{"formula": "Cl adsorbed on clean Pt(111), coverage 11.2 nm⁻²", "case": "removal of one surface atom as PtCl2(g), 0.80 nm² slab cell", "xc": "r2SCAN+rVV10", "remark": "not checked against measurements; a rebuilt layer, which a real surface needn't reach; an upper bound", "removal energy at the easiest site found, with any ligands taken from the surface [eV]": 2.33}
{"formula": "hydroxylated β-Ga2O3(010), with 5.8 terminal OH and 5.8 bridging OH per nm², after replacing 11.6 OH per nm² by Cl", "case": "removal of one surface atom as GaCl3(g), 1.37 nm² cell", "xc": "rev-vdW-DF2//r2SCAN+rVV10", "remark": "not checked against measurements; a rebuilt layer, which a real surface needn't reach; an upper bound", "removal energy at the easiest site found, with any ligands taken from the surface [eV]": 1.44}
{"formula": "initially bare Si0.5Ge0.5(100), with buckled dimers (p(2×2)), after adsorbing 4.9 HCl per nm²", "case": "removal of one surface atom as GeH(g), 1.23 nm² slab cell", "xc": "rev-vdW-DF2//r2SCAN+rVV10", "remark": "not checked against measurements; a rebuilt layer, which a real surface needn't reach; an upper bound; one random arrangement of the alloy", "removal energy at the easiest site found, with any ligands taken from the surface [eV]": 4.94}
{"formula": "initially bare GaN(10-10), after replacing 3.0 N per nm² by 3 Cl each", "case": "removal of one surface atom as GaCl3(g), 0.99 nm² cell", "xc": "r2SCAN+rVV10", "remark": "not checked against measurements; a rebuilt layer, which a real surface needn't reach; an upper bound", "removal energy at the easiest site found, with any ligands taken from the surface [eV]": 3.17}
{"formula": "F adsorbed on clean W(110), coverage 14.2 nm⁻²", "case": "removal of one surface atom as W(g), 0.85 nm² slab cell", "xc": "r2SCAN+rVV10", "remark": "not checked against measurements; an upper bound", "removal energy at the easiest site found, with any ligands taken from the surface [eV]": 8.28}
{"formula": "initially bare Ru(0001), after adsorbing 23.8 O per nm²", "case": "removal of one surface atom as RuO3(g), 0.76 nm² cell", "xc": "rev-vdW-DF2//r2SCAN+rVV10", "remark": "not checked against measurements; a rebuilt layer, which a real surface needn't reach; an upper bound; r2SCAN+rVV10's magnetism here may be an artefact", "removal energy at the easiest site found, with any ligands taken from the surface [eV]": 3.30}
{"formula": "OH-covered amorphous HfO2 (6.7 nm⁻²) at a HCl coverage of 3.3 nm⁻²", "case": "removal of one surface atom as H2O(g), 1.20 nm² slab cell", "xc": "RPBE//r2SCAN+rVV10", "remark": "not checked against measurements; a rebuilt layer, which a real surface needn't reach; an upper bound; one patch of a glass that a learned potential made", "removal energy at the easiest site found, with any ligands taken from the surface [eV]": 0.17}
{"formula": "restructured a-InGaZnO4 with OH groups after adsorption of 0.9 HF molecules per nm²", "case": "removal of one surface atom as H2O(g), 1.16 nm² slab cell", "xc": "HSE06//r2SCAN+rVV10", "remark": "not checked against measurements; an upper bound; one patch of a glass that a learned potential made", "removal energy at the easiest site found, with any ligands taken from the surface [eV]": 1.58}
{"formula": "O adsorbed on clean Cu(111), coverage 27.3 nm⁻²", "case": "removal of one surface atom as Cu(g), 0.66 nm² slab cell", "xc": "rev-vdW-DF2//r2SCAN+rVV10", "remark": "not checked against measurements; a rebuilt layer, which a real surface needn't reach; an upper bound; its electronic state is in doubt", "removal energy at the easiest site found, with any ligands taken from the surface [eV]": 3.99}
{"formula": "rearranged form of hydroxylated hexagonal La2O3(0001), with OH, after adsorbing 1.7 HCl per nm²", "case": "removal of one surface atom as H2O(g), 1.20 nm² cell", "xc": "rev-vdW-DF2//r2SCAN+rVV10", "remark": "not checked against measurements; a rebuilt layer, which a real surface needn't reach; an upper bound", "removal energy at the easiest site found, with any ligands taken from the surface [eV]": 1.55}
{"formula": "Cl adsorbed on clean Al(110), coverage 17.8 nm⁻²", "case": "removal of one surface atom as AlCl2(g), 0.90 nm² slab cell", "xc": "RPBE//r2SCAN+rVV10", "remark": "not checked against measurements; a rebuilt layer, which a real surface needn't reach; an upper bound", "removal energy at the easiest site found, with any ligands taken from the surface [eV]": 1.38}
{"formula": "4H-SiC(0001), with one H on each top Si atom, after adsorbing 8.1 H per nm²", "case": "removal of one surface atom as SiH4(g), 0.98 nm² slab cell", "xc": "rev-vdW-DF2//r2SCAN+rVV10", "remark": "not checked against measurements; a rebuilt layer, which a real surface needn't reach; an upper bound; on the hexagonally stacked one of this polytype's two terraces", "removal energy at the easiest site found, with any ligands taken from the surface [eV]": 2.35}
{"formula": "rearranged form of bare C54-TiSi2(001)", "case": "removal of one surface atom as Ti(g), 1.57 nm² cell", "xc": "r2SCAN+rVV10", "remark": "not checked against measurements; an upper bound", "removal energy at the easiest site found, with any ligands taken from the surface [eV]": 6.74}
{"formula": "Si(111) with a full top-site Cl termination (one Cl per top Si atom) after adsorbing 10.4 Cl per nm²", "case": "removal of one surface atom as SiCl4(g), 1.15 nm² slab cell", "xc": "r2SCAN+rVV10", "remark": "not checked against measurements; a rebuilt layer, which a real surface needn't reach; an upper bound", "removal energy at the easiest site found, with any ligands taken from the surface [eV]": 3.83}
{"formula": "initially bare Ge(100), with buckled dimers (p(2×2)), after adsorbing 4.7 HBr per nm²", "case": "removal of one surface atom as GeHBr(g), 1.28 nm² cell", "xc": "r2SCAN+rVV10", "remark": "not checked against measurements; a rebuilt layer, which a real surface needn't reach; an upper bound", "removal energy at the easiest site found, with any ligands taken from the surface [eV]": 3.26}
{"formula": "clean C(100)-(2×1) surface of diamond, with symmetric dimers, after uptake of 7.9 H atoms/nm²", "case": "removal of one surface atom as CH2(g), 1.01 nm² slab cell", "xc": "rev-vdW-DF2//r2SCAN+rVV10", "remark": "not checked against measurements; an upper bound; r2SCAN+rVV10's magnetism here may be an artefact", "removal energy at the easiest site found, with any ligands taken from the surface [eV]": 10.31}